DFT results

CH3C(C)CC(CH)CH3* → CH3C(C)CH* + CH3CC* on Ru(10-11) was studied in harmonic transition-state theory on r2SCAN+rVV10//rev-vdW-DF2 (remark: the same calculation in rev-vdW-DF2 missed its lab check on barriers), where its log10(k_1/s⁻¹), forward step, T = 200 °C equals 5.4, its log10(k_1/s⁻¹), forward step, T = 300 °C equals 6.8, its log10(k_1/s⁻¹), forward step, T = 400 °C equals 7.8 and its 300 °C reverse rate constant per site at unit coverages, log10(k/s⁻¹) equals -0.1.
Within r2SCAN+rVV10, a surface Mo atom (bonded to 10 Mo, and to O and C of the adsorbate; 0.1 Å above the adsorbate-free surface's top heavy atom) beside the adsorbed product of the step OMe* → O* + CH3* (earlier: OMe is adsorbed alone) on pristine Mo(110) (coverage 0.89 per nm²) (remark: the product may have lower forms) is found to have a minimum bond distance r_min(Mo–Mo) of 2.64 Å, a longest Mo–Mo bond length of 3.16 Å, a substrate–adsorbate bond distance d(Mo–O) of 2.08 Å and a substrate–adsorbate bond distance d(Mo–C) of 2.30 Å.
The Mo interstitial (Mo_i) in FeSi-type RuSi [P2_13] (in the growth that favours it most, with chemical potentials relative to the elements of -0.06 eV for Mo) was studied in r2SCAN with HSE06 band edges + a hydrogenic model with r2SCAN's band mass (remark: an unsure finite-size correction; a lower state may be missing; not checked against measurements), where its formation energy (charge +1, Fermi level at VBM) equals 6.79 eV and its formation energy (charge 0, Fermi level at VBM) equals 7.52 eV.
Be on Al's site in zinc-blende AlAs [F-43m] (charge -1, no free-carrier scattering, 1e20 defects/cm³) was studied in PBEsol (partly with r2SCAN force constants) + T-matrix and Boltzmann transport (remark: the same calculation in r2SCAN missed its lab check on dopants that give free carriers), where its lattice thermal conductivity κ_L at 300 K in the mass-only approximation for defect scattering equals 65.3 W m⁻¹ K⁻¹.
Within PBEsol on r2SCAN+rVV10 geometries, a vacuum-separated ZrO2 (011) slab containing 8 cation planes and constructed from the non-centrosymmetric orthorhombic structure (space group Pca2_1) (polar axis c, 1×2 cell, with 3 × (F⁻ added on the positive face and O replaced by F on the negative face) per 76 Å² cell) (remark: not checked against measurements; includes the effect of the field from its faces' net charge; it may have no barrier to the lower form; rough, as the bare film leaves this phase; only metastable) is found to have a formation energy per surface charge pair from the bare film and HF, with H2O as byproduct (negative values are favorable) of -1.784 eV.
An H atom (of a hydroxyl; nearest O at 0.977 and 2.00 Å; its O has Ga at 1.88 Å (which has 4 O), In at 2.17 Å (5 O)) at interstitial H (charge +1; as a hydroxyl; nearest metals Ga at 2.3 Å, Zn at 2.5 Å, In at 2.6 Å, Ga at 2.8 Å and Zn at 3.4 Å) in reduced-density amorphous InGaZnO4 (ρ = 5.24 g cm⁻³) was studied in HSE06 on r2SCAN geometries (remark: such values missed their lab check, which had only other elements; a learned potential made the glass; includes a lasting rearrangement of the glass), where its C_Q(²H) equals 0.261 MHz and its quadrupolar asymmetry parameter η_Q equals 0.10.
Within ωB97M-V/SMD//B3LYP-D4 with no outer waters and a literature proton hydration energy, the aqueous equilibrium C6H10N3O2⁺ ⇌ C6H9N3O2 + H⁺ (ligand, in any protonation state: L-histidinate) (remark: this method missed its lab check; the method's mean absolute error on like measurements is 3.0 log units) is found to have a pKa value at 25 °C of 4.1 and a standard free energy of reaction (ΔG°_r, 25 °C) of 23.4 kJ/mol.
AlMe2Cl adsorbed on GaN(10-10), with one F on each top Ga and one H on each top N (coverage 1.01 per nm², intact) was studied in RPBE-D3//r2SCAN+rVV10 (remark: not checked against measurements; counts from the monomer, though the vapour can be largely dimers; at best metastable, as a reacted form is lower in r2SCAN+rVV10), where its electronic adsorption energy ΔE_ads, exothermic negative equals -1.10 eV.
Within r2SCAN+rVV10, NH3 on the bare TiN(100) surface (coverage 0.86 per nm², intact) (remark: this method missed its lab check; the program warned about an electronic state) is found to have an electronic adsorption energy ΔE_ads, exothermic negative of -0.94 eV.
the (110) generalized stacking fault at u = 0.5b (b = 1/2[1-11]) in a bcc Mo0.5Nb0.5 random solid solution (without segregation) was studied in RPBE on r2SCAN geometries (remark: not checked against measurements), where its generalized stacking fault energy (GSFE) equals 1175 mJ/m².
Within PBEsol ΔSCF on r2SCAN+rVV10 geometries, a surface O atom (bonded to Si, and to Ta of the adsorbate; 0.3 Å below the adsorbate-free surface's top heavy atom) beside the adsorbed product of the step Ta-O-H* + Hf(NMe2)4 → Ta-O-Hf(NMe2)3* + HNMe2 (earlier: TaCl5 binds at O-H and loses Cl as HCl, then H2O replaces the grafted group's Cl with OH, releasing HCl (four times)) on α-cristobalite SiO2(101) slab with single (Q3) silanols at a coverage of 4.9 nm⁻² (coverage 0.61 per nm²) (remark: its lab check passed, but had no case like this; the product may have lower forms) is found to have an O 1s binding energy (referenced to the vacuum level of the adsorbate-free surface, calibrated to one measured line) of 536.68 eV and an O 1s relative binding energy (substrate line set to zero) of -1.26 eV.
A surface N atom (bonded to 3 Al, and to Si of the adsorbate; 0.2 Å above the adsorbate-free surface's top heavy atom) beside reacted SiHMe3 (split into C2H7Si (on Al and N) and CH3 (on Al)) on pristine AlN (10-10) facet (coverage 1.08 per nm²) was studied in r2SCAN ΔSCF on r2SCAN+rVV10 geometries (remark: its lab check passed, but had no case like this; other products may be lower), where its N 1s binding energy (referenced to the vacuum level of the adsorbate-free surface, calibrated to one measured line) equals 402.10 eV, its N 1s relative binding energy (substrate line set to zero) equals 0.99 eV, its initial-state N 1s chemical shift referenced to the substrate signal equals 0.79 eV and its final-state (screening) contribution to the N 1s binding energy shift from the substrate line equals 0.20 eV.
Within r2SCAN-D4/SMD//B3LYP-D4 with no outer waters, the aqueous conversion of [Zn(NO3)2(H2O)4] (octahedral, singlet, ligand bound by 2 O) to [Zn(NO3)2(H2O)2] (octahedral, singlet, ligand bound by 4 O) (balanced by liquid water; ligand, in any protonation state: nitrate) (remark: not checked against measurements) is found to have a standard Gibbs free energy change at 25 °C of 3.6 kJ/mol.
Within r2SCAN+rVV10//rev-vdW-DF2, the reaction Al(CH3CH(CH2)CH3)2Cl* → Al(CH3CH(CH2)CH3)Cl* + CH3CH(CH2)CH3* on Al-terminated Al3Ta(110) (remark: this method puts whole depositions too far uphill; a pose with a barely broken bond is lower) is found to have a ΔE_rxn (species adsorbed separately) of 0.24 eV.
The etch reaction MgCl2(s) + H(Me2amd)(g) → MgCl(Me2amd)(g) + HCl(g) (Me2amd = N,N'-dimethylacetamidinate) of bulk crystalline MgCl2 [R-3m] was studied in r2SCAN+rVV10, where its ΔE_overall per atom removed equals 2.80 eV.
a regular In-O bond near the interface of amorphous SiO2 on amorphous InGaZnO4 (1.8 Å into the amorphous InGaZnO4 from interface 1, total charge 0, reaction: among the atoms of In-O + HF, a step that breaks In-O, In-O, Zn-O, Zn-F, Zn-O and O-H and forms In-O, In-F, Zn-O, Zn-O and O-H) was studied in RPBE (remark: one path at one site in one model; may include a change elsewhere in the stack; not checked against measurements), where its relative energy of the initial state (zero: separated neutral site and HF gas molecule) equals 0.65 eV and its formation energy of the final state from the neutral site and gas-phase HF equals 0.44 eV.
the Σ3 (111)[1-10] symmetric tilt grain boundary in fcc Cu (pulled along its normal at 0 K with the lateral lattice held, 12-site bicrystal 2.5 Å across at its narrowest with boundaries 12 Å apart, 450 eV cutoff, strain counted from the clean bicrystal's length, tension positive) was studied in DFT (r2SCAN), where its tensile stress at 0% strain equals -1.2 GPa, its tensile stress at 3% strain equals 7.1 GPa, its tensile stress at 6% strain equals 13.2 GPa, its tensile stress at 9% strain equals 17.5 GPa, its tensile stress at 12% strain equals 20.6 GPa and its tensile stress at 15% strain equals 22.9 GPa.
OH on Al/Co-terminated CoAl(110) was studied in rev-vdW-DF2, where its d_min(O–Al), adsorbate O to surface Al equals 1.84 Å, its d_min(O–Co), adsorbate O to surface Co equals 2.06 Å and its internal O-H bond length of the adsorbate equals 0.97 Å.
Within r2SCAN with HSE06 band edges, W substituting for Al (W_Al) in YAG (Y3Al5O12) [Ia-3d] (on the 16a site with 6 O neighbours at a mean 1.92 Å) (remark: the carriers may be the host's own; a charge may not be stable) is found to have a minimum stable charge q_min of -1 e.
Within one-shot HSE06 on r2SCAN+rVV10 orbitals and geometries, a free-standing (010) film of 6 cation layers cut from monoclinic (P21/c) Hf0.5Zr0.5O2 (Hf and Zr in alternate planes, with 2 HF taken up on each face per 27 Å² cell) (remark: not checked against measurements) is found to have an E_surf (mean of both faces, relative to the crystal and free HF at 0 K) of -0.83 J/m², a relative energy ΔE taking the bulk m-phase (P21/c) and isolated HF at 0 K as zero of -230.3 meV per cation and a total-energy change on adsorption per HF added to the pristine slab (negative if stabilizing) of -1.815 eV.
cubic In2O3 (Ia-3) doped with 1.9×10²¹ cm⁻³ Sc (6.25% of the In sites) (periodic array of neutral dopants, site beside 6 O, at the undoped r2SCAN lattice, site symmetry 2, no spin-orbit coupling) was studied in TASK on r2SCAN geometries (remark: not checked against measurements; another form is close in energy, and other methods may prefer it), where its change in VBM energy due to doping, with the host atom cores as reference equals -0.001 eV, its Bloch character retained by the valence band edge equals 92 %, its projection of the VBM state onto Sc equals 0.2 %, its shift of the conduction band minimum on doping, referenced to the host atomic cores equals 0.196 eV, its unfolded weight at the conduction band edge E_c equals 96 % and its Sc share of the CB edge equals 1.0 %.
Within r2SCAN+SOC + Boltzmann transport with a constant relaxation time, the lutetium platinum arsenide LuPtAs [P6_3/mmc] (r2SCAN structure) (remark: the same calculation in r2SCAN missed its lab check on Hall coefficients for a constant mean free path; so anisotropic that a polycrystal's value can lie far from the mean) is found to have an ordinary low-field Hall coefficient R_H for B ∥ a at 295 K (negative for electrons) of -5.04 ×10⁻¹⁰ m³/C, a low-field ordinary Hall coefficient R_H at 295 K for B ∥ c of 20.6 ×10⁻¹⁰ m³/C and a directionally averaged low-field Hall coefficient R_0 at T = 295 K of 3.50 ×10⁻¹⁰ m³/C.
the reaction SiBr4* → SiBr3* + Br* on W(110) was studied in RPBE//rev-vdW-DF2 (remark: it probably has a faster way to split; no saddle, as the path falls straight to the products; a reactant or product has no intact minimum; further bonds break past the saddle), where its maximum energy along the proposed reaction path, relative to the gas-phase reactant equals -1.72 eV.
Within r2SCAN+rVV10, chromium-doped wurtzite AlN (8.33% of cation sites) (stress-free, one quasi-random Al44Cr4N48 cell, uniform polarization reversal through the layered hexagonal structure) (remark: this method missed its lab check; an electronic state is unsure; real films switch at far lower fields) is found to have a forward-switching intrinsic E_c, from the steepest gradient of the energy–polarization path of 24.2 MV/cm and a backward intrinsic coercive field (maximum-slope estimate from the switching path) of 23.7 MV/cm.
Within ωB97M-V/SMD//B3LYP-D4, the acetic acid-assisted cleavage of the Si-Si bond in the Si model cluster Si(SiH3)F2-SiH3 by HF in water (3 further explicit waters, etchant at 1 mol/L, its parts already together, associative path) (remark: this method missed its lab check; rough, as its top isn't a saddle; B3LYP-D4 and ωB97M-V disagree, so the saddle may be misplaced) is found to have an electronic part (gas phase) of the Gibbs activation barrier at 25 °C of 69.8 kJ/mol, an implicit solvation contribution to the free energy barrier at 25 °C of -49.9 kJ/mol, a zero-point vibrational energy (ZPVE) contribution to the Gibbs energy of activation at 25 °C of -1.8 kJ/mol, a thermal enthalpy correction to ΔG‡ (excluding ZPE) at 25 °C of 0.9 kJ/mol and an activation entropy term −TΔS‡ at 25 °C of 54.1 kJ/mol.
Within PBE0-D3(BJ)//ωB97X-D3(BJ), the gas-phase ion-pair formation e⁻ + TiCl3(NEt2) → TiCl2(NEt2)⁺ (rearranged) + Cl⁻ + e⁻ (remark: not checked against measurements) is found to have a 0 K thermochemical threshold energy of 7.83 eV.
Within r2SCAN+rVV10//rev-vdW-DF2, the H-transfer step from adsorbed N(CH3)3 to the Ir(111) surface, N(CH3)3* → CH3N(CH2)CH3* + H* (remark: the same calculation in rev-vdW-DF2 missed its lab check) is found to have an activation energy (E_a) relative to the adsorbed reactant state of 0.73 eV and a saddle-point energy with respect to the gaseous reactant of -0.99 eV.
The etch step *SnF + HCl(g) → *SnF-Cl + H (on 1 F) (HCl splitting its H-Cl bond) on rutile SnO2(110) after surface fluorination to a terminal F coverage of 4.7/nm² and a bridging F coverage of 4.7/nm² (1.29 nm² cell) was studied in r2SCAN+rVV10 (remark: sensitive to the slab's thickness), where its change in zero-point energy from the adsorbed state to the transition state equals 0.00 eV, its zero-point correction to the apparent activation barrier, measured from the separated reactants equals 0.04 eV and its ZPE correction to the adsorption energy before reaction equals 0.04 eV.
Within r2SCAN+rVV10, aniline adsorbed on Si0.5Ge0.5(100)-(2×1), with one Cl on each dimer atom (coverage 0.82 per nm², intact) (remark: not checked against measurements; one random arrangement of the alloy) is found to have an electronic adsorption energy ΔE_ads, exothermic negative of -0.46 eV.
the displacement of 3 H2O from [Cu(H2O)6]²⁺(aq) by C2H6O7P2²⁻(aq) to form [Cu(C2H6O7P2)(H2O)3](aq) (ligand, in any protonation state: 1-hydroxyethane-1,1-diphosphonate) was studied in LC-ωPBE-D3(BJ)/SMD//B3LYP-D4 with no outer waters (remark: the same calculation in ωB97M-V/SMD missed its lab check; the method's mean absolute error on like measurements is 8.8 log units), where its log K for binding at 25 °C equals 19.8.
A substitutional Ir atom (Ir_Si) in Si was studied in hybrid DFT (HSE06), where its max. stable charge state q equals 1 e and its minimum stable charge q_min equals -1 e.
The H-C pair (H_i–C_O) in alpha-Al2O3 (charge +3, C1 symmetry, atom: the defect's C, with 1 H, 2 O and 2 Al as neighbours) was studied in DFT (r2SCAN), where its maximum eigenvalue of the atom's 3×3 on-site Hessian block (all other atoms frozen) equals 53.0 eV/Å², its self-force constant along the middle principal axis with the rest of the lattice frozen equals 28.3 eV/Å² and its on-site IFC (softest axis, other atoms fixed) equals 20.3 eV/Å².